First-principles data

When PdGeTe3 (C2/m) is calculated with r2SCAN+rVV10, the tellurium 5s band centre (filled states only, valence band top at zero) is -11.33 eV, the 5p orbital population per Te atom (occupied states) is 4.1 and the tellurium 5p band centre (filled states only, valence band top at zero) is -2.89 eV.

When VIr2Pd (Amm2) is calculated with r²SCAN, the ρ × λ (worst axis) is 15.4 ×10⁻¹⁶ Ω m² and the spin polarization of the current is 5 %.